When Fr2KSbI6 (Fm-3m) is calculated with r²SCAN+rVV10, the V/N is 49.0 A^3/atom.